At the r2SCAN+rVV10 level, Cs₄BeN₂ [R-3m, rhombohedral] (no spin) shows a density of 4.91 g/cm³ and a cohesive energy of 2.48 eV/atom. According to r2SCAN meta-GGA, NaRa₃ [P6₃/mmc, hexagonal] has a density of 4.38 g/cm³ and a cohesive energy of 1.31 eV/atom. According to DFT (PBEsol), ZnF₃ [I4/mcm, tetragonal] has a net magnetic moment of 0.0 μB per atom. At the r2SCAN meta-GGA level, K₂Li₃InO₄ [P2₁/c, monoclinic] shows a formation energy of -1.8 eV per atom. According to G₀W₀@r2SCAN, aluminum thiophosphate [P222, orthorhombic] (start: r²SCAN) has a least direct gap by G0W0 from r2SCAN of 4.78 eV and an excess of the least direct gap over the band gap by G0W0 from r2SCAN of 0.18 eV. According to scattering in proportion to the density of states in r2SCAN with spin-orbit coupling, LuCuTe₂ [P3m1, trigonal] (temperature: 600, doping: 20) has a Seebeck coefficient with 10²⁰ electrons per cm³ at 600 K, with scattering in proportion to the density of states of -284 μV/K and a Seebeck coefficient with 10²⁰ holes per cm³ at 600 K, with scattering in proportion to the density of states of 85 μV/K. At the r2SCAN+D4 level, Bi₂Ti₂S₅ [P-3m1, trigonal] shows a density of 5.84 g/cm³, an energy above competing phases of 111 meV/atom and a states at Fermi level of 0.45 per eV per atom. At the at 0 K, r2SCAN level, La₅LuF₁₈ [P1, triclinic] shows a largest clamped Pockels coefficient r of 1.27 pm/V, a clamped n³r in the best direction of 5.8 pm/V and a largest clamped n³r over the permittivity along the field of 0.37 pm/V. At the DFT (PBEsol) level, Rh3Bi2Se2 [C2/m] shows a volume of 20 Å³ per atom. At the a calculation of effective masses (r2SCAN on HSE06's structure, without spin-orbit coupling) level, α-tin monoxide [P4/nmm, tetragonal] shows a hole mass in the lightest direction of 0.52 mₑ, a hole mass in the heaviest direction of 2.40 mₑ, an electrons' least distance to the next band, among the states near their edge of 0.00 eV, a distance from the electrons' edge to the other spin's of 0.00 eV, a distance from the holes' edge to the other spin's of 0.00 eV and a mean mass of the heavier carrier in r2SCAN of 1.09 mₑ. According to r2SCAN meta-GGA, LiNb2S4 [P-3m1] has a formation energy of -1.4 eV per atom. At the r2SCAN+U level, Ni₂UO₆ [C2/m, monoclinic] shows a calculated least direct gap of 0.38 eV. At the r2SCAN meta-GGA level, RbKTa₂O₆ [R3m, rhombohedral] shows a calculated band gap of 2.8 eV. At the r2SCAN+rVV10, from the Fermi surface level, Sr₅In₃ [I4/mcm, tetragonal] shows a mean plasma frequency of 2.01 eV. At the an optimally tuned hybrid (PBE-based, with a spin-orbit correction) level, CsLiCdSe₂ [I-4m2, tetragonal] shows a calculated excess of the least direct gap over the band gap, by the optimally tuned hybrid of 0.00 eV. At the r2SCAN meta-GGA level, spinel HgAl₂S₄ shows a mean electron effective mass of 0.17 electron masses.